compound, system, functional, remark, result
one added water molecule (whole or as two hydroxyls) in amorphous InGaZnO4, "mean over sites beside voids, Fermi level at the conduction band minimum, against water vapour", HSE06 (relaxed in HSE06), "a learned potential made the glass; not checked against measurements, and a related check on crystals missed; without dispersion", "formation energy (charge 0, as two hydroxyls) -0.83 eV; formation energy (charge 0, as a whole molecule) -0.49 eV"
α-quartz SiO2(10-10) with 7.6 vicinal silanols per nm², "band of the O-H stretch of weakly hydrogen-bonded OH bonded to Si (5 modes per cell), 1.3 nm² cell", r2SCAN+rVV10, not checked against measurements, "infrared intensity (per cell, field normal to the surface) 45 km/mol"